Calculated properties

- Al3 Ga1 P4 [P-43m, cubic], substitutional B on the Al site (B_{Al}), ordered phase of the alloy: DD-RSH-CAM nearest-neighbor B-P distance (charge state 0) 2.06 angstrom, B off-site displacement, q = 0 0.01 angstrom